With PET-MAD-S 1.6 (machine-learned potential), we obtain for Ca3Ag3SbP2 (P-6) a C44 of 39.76 GPa, a VRH Poisson's ratio of 0.252, a longitudinal acoustic velocity (polycrystalline average) of 4.544 km s⁻¹, an isotropic aggregate VS of 2.617 km s⁻¹ and an elastic-constant Debye temperature TD of 311.0 K.

Calculations on Cu2In2SnSb (R3m) (on the lattice of Au2In2SnSb) with MACE-MPA-0 (machine-learned potential) yield a C44 of 10.86 GPa, a VRH Poisson's ratio of 0.365, a longitudinal acoustic velocity (polycrystalline average) of 2.567 km s⁻¹, an isotropic aggregate VS of 1.184 km s⁻¹ and an elastic-constant Debye temperature TD of 134.1 K.

With r²SCAN, we obtain for tetragonal MgGeS2 (P4/mmm) a C44 of 40.63 GPa, a VRH Poisson's ratio of 0.213, a longitudinal acoustic velocity (polycrystalline average) of 6.315 km s⁻¹, an isotropic aggregate VS of 3.812 km s⁻¹ and an elastic-constant Debye temperature TD of 473.6 K.

With PET-MAD-S 1.6 (machine-learned potential), we obtain for Sc2Cu2Sn (P4/mbm) a C44 of 57.24 GPa, a VRH Poisson's ratio of 0.306, a longitudinal acoustic velocity (polycrystalline average) of 4.563 km s⁻¹, an isotropic aggregate VS of 2.411 km s⁻¹ and an elastic-constant Debye temperature TD of 306.6 K.

Calculations on NaCrS2 (P-3m1) with GGA-PBEsol yield a C44 of 30.65 GPa, a largest on-site spin moment of 2.802 Bohr magnetons, a VRH Poisson's ratio of 0.254, a longitudinal acoustic velocity (polycrystalline average) of 5.933 km s⁻¹, an isotropic aggregate VS of 3.406 km s⁻¹ and an elastic-constant Debye temperature TD of 434.0 K. In experiments on NaCrS2 (R-3m), the ordered moment is 2.48 μB (for Cr, powder neutron diffraction).

Calculations on tetragonal La2Ru2SnSi (P4mm) with PET-OMat-S (machine-learned potential) yield a C44 of 9.95 GPa and a VRH Poisson's ratio of 0.312.

With SevenNet-l3i5 (machine-learned potential), we obtain for MgCdRh8Zn4Si2 (I4/mmm) a C44 of 76.44 GPa, a VRH Poisson's ratio of 0.355, a longitudinal acoustic velocity (polycrystalline average) of 5.067 km s⁻¹, an isotropic aggregate VS of 2.402 km s⁻¹ and an elastic-constant Debye temperature TD of 333.1 K.

With PET-OMAD-S (machine-learned potential), we obtain for tetragonal VW4Ge3 (I4/mcm) a C44 of 93.23 GPa, a VRH Poisson's ratio of 0.298, a longitudinal acoustic velocity (polycrystalline average) of 5.154 km s⁻¹, an isotropic aggregate VS of 2.765 km s⁻¹ and an elastic-constant Debye temperature TD of 376.0 K.

Calculations on tetragonal ordered Sn0.5Ge0.5S (P4/mmm) with SevenNet-l3i5 (machine-learned potential) yield a C44 of 16.24 GPa, a VRH Poisson's ratio of 0.298, a longitudinal acoustic velocity (polycrystalline average) of 4.548 km s⁻¹, an isotropic aggregate VS of 2.439 km s⁻¹ and an elastic-constant Debye temperature TD of 286.4 K.

With MACE-MPA-0 (machine-learned potential), we obtain for trigonal Ti2SiCrC4 (P3m1) a C44 of 51.55 GPa, a VRH Poisson's ratio of 0.331, a longitudinal acoustic velocity (polycrystalline average) of 7.214 km s⁻¹, an isotropic aggregate VS of 3.622 km s⁻¹ and an elastic-constant Debye temperature TD of 532.6 K.

Calculations on cubic AlYAg2 (Fm-3m) with LDA yield a C44 of 29.65 GPa, a VRH Poisson's ratio of 0.401, a longitudinal acoustic velocity (polycrystalline average) of 4.397 km s⁻¹, an isotropic aggregate VS of 1.789 km s⁻¹ and an elastic-constant Debye temperature TD of 228.3 K.

Calculations on trigonal Cd2Zn4S3Se3 (P3m1) with Stillinger-Weber (force field) yield a C44 of 34.29 GPa, a VRH Poisson's ratio of 0.293, a longitudinal acoustic velocity (polycrystalline average) of 4.885 km s⁻¹, an isotropic aggregate VS of 2.644 km s⁻¹ and an elastic-constant Debye temperature TD of 309.6 K.